formula  space group  functional  remark  ΔH<sub>f</sub> [eV/atom]
RhAgKRbH<sub>6</sub>  P3m1  r²SCAN+D3(BJ)-ATM+SOC  -  -0.30
ordered HfTa<sub>0.5</sub>Nb<sub>0.5</sub>C<sub>2</sub>  I4/mmm  TPSS  doubtful: it includes the strain energy of another functional's geometry  -0.93